Calculated properties

At the PBEsol on HSE06 geometries level, the (Va$_{\mathrm{Si}}$ + H$_{\mathrm{i}}$) complex in α-quartz silica (charge 0, spin 1/2, about C1 symmetry, nucleus: Si with 4 O at 1.60 to 1.61 Å, 4.09 Å from the atom with the most spin) shows a Voronoi atomic spin population ρ of 0.000 electrons.

At the HSE06 level, Ta on Si's site in beta-Si3N4 [P63/m] (charge 0, spin 1/2, about Cs symmetry, nucleus: Si with 4 N at 1.69 to 1.77 Å, 2.97 Å from the atom with the most spin) shows a Voronoi atomic spin population ρ of 0.011 electrons, an atomic s spin population ρ$_s$ (PAW sphere) of 0.005 electrons, a local p-channel spin population (PAW-sphere projection) of 0.003 electrons and a d contribution to the site's PAW-sphere spin magnetisation of 0.004 electrons.

According to PBEsol on HSE06 geometries, Va$_{\mathrm{O}}$ in hexagonal lanthanum oxide [P$\bar{3}$m1, trigonal] (charge -1, spin 1/2, on the O site with 6 La at a mean 2.73 Å, about C3v symmetry, nucleus: La with 6 O at 2.34 to 2.73 Å, 6.13 Å from the atom with the most spin, mean of 3 alike) (remark: this charge is never the stable one; the defect's images may have set the spin's place) has a Voronoi atomic spin population ρ of -0.002 electrons.

At the DD-PBE0 on HSE06 geometries level, Cr$_{\mathrm{Si}}$ in 4H-silicon carbide (4H polytype, charge -2, spin 2, on the quasi-cubic site of Si, about C3v symmetry, nucleus: Cr with 4 C at 2.05 to 2.07 Å, part of the defect and with the most spin) shows a Voronoi atomic spin population ρ of 3.286 electrons.